Computed values

formula	symmetry	system	functional	remark	result
3C-carborundum	#216	Mo replacing Si (Mo$_\text{Si}$), 3C polytype, charge 0, spin 1, about Td symmetry, nucleus: Mo with 4 C at 2.03 Å, part of the defect and with the most spin	DFT-HSE06	-	spin-up minus spin-down electron count in the atom's Voronoi cell 1.574 electrons; s-orbital spin population in the atom's PAW sphere 0.009 electrons; p-orbital spin population in the atom's PAW sphere -0.007 electrons; d-orbital spin population in the atom's PAW sphere 1.369 electrons
monoclinic hafnium(IV) oxide	-	Ti–Sr complex (Ti$_\text{Hf}$–Sr$_\text{Hf}$), charge -1, spin 1/2, about C1 symmetry, nucleus: Sr with 7 O at 2.27 to 2.55 Å, part of the defect, 4.45 Å from the atom with the most spin	DFT-HSE06	this charge is never the stable one	spin-up minus spin-down electron count in the atom's Voronoi cell 0.008 electrons; s-orbital spin population in the atom's PAW sphere 0.003 electrons; p-orbital spin population in the atom's PAW sphere 0.004 electrons; d-orbital spin population in the atom's PAW sphere 0.003 electrons; f-electron spin density integrated over the atomic PAW sphere 0.001 electrons
hafnium zirconate	#7	vacancy–Y complex (Vac$_\text{O}$–Y$_\text{Zr}$), polar orthorhombic phase, Hf and Zr in alternate (001) planes, charge 0, spin 1/2, on the O site with 1 Hf and 2 Zr at a mean 2.11 Å, about C1 symmetry, nucleus: Y with 7 O at 2.20 to 3.00 Å, part of the defect, 3.82 Å from the atom with the most spin	PBEsol on HSE06 geometries	-	spin-up minus spin-down electron count in the atom's Voronoi cell 0.192 electrons
zinc-blende gallium monoarsenide	-	vacancy–Si complex (Vac$_\text{Ga}$–Si$_\text{Ga}$), charge -1, spin 1/2, about C1 symmetry, nucleus: Ga with 4 As at 2.46 to 2.49 Å, 5.87 Å from the atom with the most spin	DD-PBE0 on HSE06 geometries	-	spin-up minus spin-down electron count in the atom's Voronoi cell 0.026 electrons
wurtzite AlN	P63mc	B on Al's site next to Ga on Al's site, charge +1, spin 1/2, about C1 symmetry, nucleus: Al with 4 N at 1.86 to 1.88 Å, 1.88 Å from the atom with the most spin, the lower in isotropic coupling's size of 2 such	DD-PBE0 on HSE06 geometries	-	spin-up minus spin-down electron count in the atom's Voronoi cell 0.000 electrons
α-quartz silicon(IV) oxide	#154	Li–B complex (Li$_\text{i}$–B$_\text{Si}$), charge +1, spin 1/2, about C1 symmetry, nucleus: Si with 4 O at 1.60 to 1.63 Å, 3.45 Å from the atom with the most spin	DD-PBE0 on HSE06 geometries	-	spin-up minus spin-down electron count in the atom's Voronoi cell 0.000 electrons
monoclinic zirconium(IV) oxide	-	Pd replacing Zr (Pd$_\text{Zr}$), charge -1, spin 1/2, about C1 symmetry, nucleus: Zr with 7 O at 2.00 to 2.32 Å, 3.94 Å from the atom with the most spin	DFT-HSE06	-	spin-up minus spin-down electron count in the atom's Voronoi cell 0.009 electrons; s-orbital spin population in the atom's PAW sphere 0.001 electrons; p-orbital spin population in the atom's PAW sphere 0.001 electrons; d-orbital spin population in the atom's PAW sphere 0.008 electrons
hexagonal La2O3	P-3m1	N on O's site next to a vacancy of O, charge 0, spin 1/2, on the O site with 6 La at a mean 2.73 Å and the O site with 4 La at a mean 2.39 Å, about Cs symmetry, nucleus: La with 6 O at 2.30 to 2.73 Å, with the most spin	PBEsol on HSE06 geometries	-	spin-up minus spin-down electron count in the atom's Voronoi cell 0.132 electrons
zirconium(IV) silicate	#141	vacancy–La complex (Vac$_\text{O}$–La$_\text{Zr}$), charge 0, spin 1/2, about Cs symmetry, nucleus: La with 7 O at 2.31 to 2.45 Å, part of the defect, 3.62 Å from the atom with the most spin	DD-PBE0 on HSE06 geometries	this charge is never the stable one	spin-up minus spin-down electron count in the atom's Voronoi cell 0.075 electrons
diamond cubic elemental silicon	-	Cr–Zn complex (Cr$_\text{i}$–Zn$_\text{Si}$), charge +1, spin 3/2, about C3v symmetry, nucleus: Si with 4 Si at 2.35 to 2.36 Å, 4.7 Å from the atom with the most spin, mean of 3 alike	r2SCAN on HSE06 geometries	may be spin-contaminated	spin-up minus spin-down electron count in the atom's Voronoi cell 0.003 electrons
rutile tin(IV) oxide	-	W replacing Sn (W$_\text{Sn}$), charge +1, spin 1/2, about D2h symmetry, nucleus: W with 6 O at 1.95 to 1.99 Å, part of the defect and with the most spin	r2SCAN on HSE06 geometries	sensitive to the k-mesh	spin-up minus spin-down electron count in the atom's Voronoi cell 0.735 electrons
3C-gallium monophosphide	-	Ru replacing Ga (Ru$_\text{Ga}$), charge -1, spin 1, about C3v symmetry, nucleus: P with 4 Ga at 2.35 to 2.37 Å, 5.95 Å from the atom with the most spin, mean of 6 alike	DFT-HSE06	the ground state is unsure	spin-up minus spin-down electron count in the atom's Voronoi cell 0.021 electrons; s-orbital spin population in the atom's PAW sphere 0.004 electrons; p-orbital spin population in the atom's PAW sphere 0.010 electrons
diamond-cubic germanium	#227	Pt substitutional (Pt$_\text{Ge}$), at the measured lattice, charge -1, spin 1/2, about Cs symmetry, nucleus: Ge with 4 Ge at 2.44 to 2.45 Å, 4.02 Å from the atom with the most spin, mean of 2 alike	r2SCAN on HSE06 geometries	sensitive to the k-mesh	spin-up minus spin-down electron count in the atom's Voronoi cell 0.043 electrons
zinc-blende SiGe	-	Fe replacing Si (Fe$_\text{Si}$), an ordered alloy, charge -1, spin 5/2, about Td symmetry, nucleus: Fe with 4 Ge at 2.43 Å, part of the defect and with the most spin	DD-PBE0 on HSE06 geometries	the ground state is unsure	spin-up minus spin-down electron count in the atom's Voronoi cell 3.642 electrons
C-type yttrium sesquioxide	-	O–H complex (O$_\text{i}$–H$_\text{i}$), charge 0, spin 1/2, about C1 symmetry, nucleus: Y with 7 O at 2.25 to 2.38 Å, 2.26 Å from the atom with the most spin	PBEsol on HSE06 geometries	this charge is never the stable one	spin-up minus spin-down electron count in the atom's Voronoi cell -0.005 electrons
hexagonal gallium mononitride	-	vacancy–Cd complex (Vac$_\text{N}$–Cd$_\text{Ga}$), charge +1, spin 1/2, about Cs symmetry, nucleus: Cd with 3 N at 2.17 to 2.18 Å, part of the defect and with the most spin	PBEsol on HSE06 geometries	this charge is never the stable one	spin-up minus spin-down electron count in the atom's Voronoi cell 0.153 electrons
zircon-type hafnium(IV) silicate	-	N–N complex (N$_\text{O}$–N$_\text{O}$), charge +1, spin 1/2, about C1 symmetry, nucleus: Hf with 6 O at 2.04 to 2.40 Å and 2 N at 2.14 to 2.25 Å, 2.14 Å from the atom with the most spin	DD-PBE0 on HSE06 geometries	a lower, rearranged state exists	spin-up minus spin-down electron count in the atom's Voronoi cell 0.007 electrons